Simulation summary

PBEsol gives titanium atoms randomly occupying aluminum lattice sites in intermetallic RuAl (space group #221) (6.1 per 100 lattice sites, or 12% of the Al sites) a root mean square deviation (RMSD) of atomic positions from the lattice sites of 0.02 angstrom and a largest eigenvalue of the strain tensor relative to the volume-matched perfect crystal, in any cell, accurate to within 2 points of 0.2 %.
PBEsol gives tantalum atoms randomly occupying aluminum lattice sites in Al (space group #225) (2.9 per 100 lattice sites) a root mean square deviation (RMSD) of atomic positions from the lattice sites of 0.04 angstrom and a largest eigenvalue of the strain tensor relative to the volume-matched perfect crystal, in any cell, accurate to within 2 points of 0.5 %.
PBEsol gives cobalt atoms randomly occupying nickel lattice sites in nickel silicide (NiSi) (space group #62) (12.0 per 100 lattice sites, or 24% of the Ni sites) a root mean square deviation (RMSD) of atomic positions from the lattice sites of 0.04 angstrom and a largest eigenvalue of the strain tensor relative to the volume-matched perfect crystal, in any cell, accurate to within 2 points of 2.2 %.
PBEsol predicts that molybdenum atoms randomly occupying iridium lattice sites in Ir (space group #225) (12.0 per 100 lattice sites) has a root mean square deviation (RMSD) of atomic positions from the lattice sites of 0.03 angstrom and a largest eigenvalue of the strain tensor relative to the volume-matched perfect crystal, in any cell, accurate to within 2 points of 0.1 %.
PBEsol predicts that titanium atoms randomly occupying aluminum lattice sites in intermetallic Al3Ti (space group #139) (D022 structure, 12.0 per 100 lattice sites, or 16% of the Al sites, begun with parallel moments) (remark: from only two cells; relaxed without spin) has a root mean square deviation (RMSD) of atomic positions from the lattice sites of 0.06 angstrom and a largest eigenvalue of the strain tensor relative to the volume-matched perfect crystal, in any cell, accurate to within 2 points of 1.9 %.
PBEsol predicts that randomly placed Al atoms on Zr sites in Zr4Al3 (space group P6/mmm) (6.2 per 100 lattice sites, or 11% of the Zr sites) has a root mean square deviation (RMSD) of atomic positions from the lattice sites of 0.05 angstrom and a largest eigenvalue of the strain tensor relative to the volume-matched perfect crystal, in any cell, accurate to within 2 points of 1.1 %.
PBEsol gives indium atoms randomly occupying silicon lattice sites in cobalt silicide (CoSi2) (space group #225) (2.9 per 100 lattice sites, or 4% of the Si sites) a root mean square deviation (RMSD) of atomic positions from the lattice sites of 0.08 angstrom and a largest eigenvalue of the strain tensor relative to the volume-matched perfect crystal, in any cell, accurate to within 2 points of 0.9 %.